First-principles data

We ran PBEsol on rescaled r2SCAN geometries on a freestanding [110]-oriented nanowire, 0.62 nm in diameter, of Al2Sc (space group Fd-3m) (9 atoms per repeat, as Al6Sc3) (remark: functionals differ widely on its moments) and found that its maximum magnetic moment per atomic site is 0.05 μ_B, its minimum local magnetic moment (negative if antiparallel to the largest) is 0.00 μ_B and its summed site magnetic moments Σm_i per 9-atom cell is 0.09 μ_B. We ran PBEsol on rescaled r2SCAN geometries on a freestanding [0001]-oriented nanowire, 1.34 nm in diameter, of TaN (tantalum(III) nitride) (space group P-6m2) (38 atoms per repeat, as Ta19N19) (remark: a lower magnetic state may have been missed) and found that its maximum magnetic moment per atomic site is 0.32 μ_B, its minimum local magnetic moment (negative if antiparallel to the largest) is -0.23 μ_B and its summed site magnetic moments Σm_i per 38-atom cell is 0.16 μ_B. We ran RPBE on rescaled r2SCAN geometries on a self-supporting film (orientation (100), thickness 0.21 nm) of Mo2N (dimolybdenum nitride) (space group I41/amd) (1 atomic layer) and found that its maximum magnetic moment per atomic site is 1.86 μ_B, its minimum local magnetic moment (negative if antiparallel to the largest) is -1.86 μ_B and its summed site magnetic moments Σm_i per 6-atom cell is 0.00 μ_B. When a self-supporting film (orientation (111), thickness 1.19 nm) of Ag (metallic silver) (space group Fm-3m) (5 atomic layers, with 6.9 N atoms/nm² adsorbed in an ordered layer on the top face) is calculated with RPBE on rescaled r2SCAN geometries (remark: functionals differ widely on its moments), the maximum magnetic moment per atomic site is 0.11 μ_B, the minimum local magnetic moment (negative if antiparallel to the largest) is 0.00 μ_B and the summed site magnetic moments Σm_i per 11-atom cell is 0.15 μ_B. When a free-standing 1.21 nm thick (110) film of Rh (space group Fm-3m) (9 atomic layers, with 9.8 N atoms/nm² adsorbed in an ordered layer on the top face) is calculated with PBEsol on rescaled r2SCAN geometries (remark: functionals differ widely on its moments), the maximum magnetic moment per atomic site is 0.00 μ_B. When a freestanding [001]-oriented nanowire, 0.78 nm in diameter, of TiSi2 (titanium disilicide) (space group Cmcm) (12 atoms per repeat, as Ti4Si8) is calculated with PBEsol on rescaled r2SCAN geometries, the maximum magnetic moment per atomic site is 0.80 μ_B, the minimum local magnetic moment (negative if antiparallel to the largest) is -0.04 μ_B and the summed site magnetic moments Σm_i per 12-atom cell is 1.07 μ_B. When a self-supporting film (orientation (112), thickness 0.66 nm) of NbP (niobium monophosphide) (space group I41md) (6 atomic layers, unlike faces with the top one Nb-terminated, with 3.4 Cl atoms/nm² adsorbed in an ordered layer on the top face) is calculated with RPBE on rescaled r2SCAN geometries (remark: functionals differ widely on its moments), the maximum magnetic moment per atomic site is 0.24 μ_B, the minimum local magnetic moment (negative if antiparallel to the largest) is -0.01 μ_B and the summed site magnetic moments Σm_i per 13-atom cell is 0.34 μ_B.